Calculated properties

- strontium stannate (Cmcm), O self-interstitial (O_{i}): r2SCAN with HSE06 band edges (remark: further charges may be stable) zero-phonon energy for electron capture at a centre of charge +1 2.86 eV, relaxation energy for electron capture in charge state +1 0.85 eV, average phonon energy ⟨ħω⟩ for electron trapping at a defect of charge +1 62 meV, Huang–Rhys factor (lower bound) for electron capture in the +1 charge state 13.8, classical barrier height Eb for radiationless electron capture at defect charge +1 1.19 eV, emission maximum assuming radiative electron capture by a center of charge +1 2.01 eV